ScRhH6 in R-3m by r2SCAN -> bulk modulus B_0 91 GPa